First-principles data

When an extra K atom in amorphous Na2Si2O5 (Fermi level at mid-gap) is calculated with r2SCAN+rVV10 on r2SCAN geometries (remark: not checked against measurements; a learned potential made the glass), the ground-state charge state is 1 e.
When an additional strontium atom in the amorphous SiO$_2$ matrix (E$_F$ = (E$_{VBM}$ + E$_{CBM}$)/2) is calculated with PBEsol on r2SCAN geometries (remark: not checked against measurements; a learned potential made the glass), the ground-state charge state is 2 e.
When an isolated La atom dissolved in a-SiO$_2$ (OH:Si = 1:6) (E$_F$ = (E$_{VBM}$ + E$_{CBM}$)/2) is calculated with HSE06 on r2SCAN geometries (remark: not checked against measurements; the glass is a bond-switching model), the ground-state charge state is 1 e.
When an extra Mo atom in amorphous GeSe2 (Fermi level at mid-gap) is calculated with PBEsol on r2SCAN geometries (remark: not checked against measurements; a learned potential made the glass; no lower charge was tried; the guest binds to a flaw of the glass in some cells), the ground-state charge state is 0.00 e.
When an extra Cs atom in organosilicate glass (SiCOH) with two methyl groups to three Si (Fermi level at mid-gap) is calculated with DD-PBE0 on r2SCAN geometries (remark: not checked against measurements; the glass is a bond-switching model), the ground-state charge state is 1 e.
We ran HSE06 on r2SCAN geometries on an additional potassium atom in the amorphous Y$_2$O$_3$ matrix (E$_F$ = (E$_{VBM}$ + E$_{CBM}$)/2) (remark: not checked against measurements; a learned potential made the glass) and found that its ground-state charge state is 1 e.
We ran PBEsol on r2SCAN geometries on an extra Ir atom in hydrogenated amorphous silicon carbonitride (SiCN:H) with 39% H (Fermi level at mid-gap) (remark: not checked against measurements; the glass is a bond-switching model) and found that its ground-state charge state is 0.00 e.
We ran DD-PBE0 on r2SCAN geometries on an additional magnesium atom in the amorphous LaAlO$_3$ matrix (E$_F$ = (E$_{VBM}$ + E$_{CBM}$)/2) (remark: not checked against measurements; a learned potential made the glass) and found that its ground-state charge state is 2 e.